We ran rev-vdW-DF2 on the Mo(CO)2 adsorbate on the Si termination of hexagonal MoSi2(10-11) (remark: the surface itself rearranges) and found that its minimum bond length from adsorbed-species molybdenum to surface silicon is 2.40 Å, its shortest adsorbate-surface Mo-Mo bond length is 2.69 Å, its r(Mo–C) within the adsorbate is 2.01 Å and its longest intra-adsorbate C-O bond length is 1.17 Å.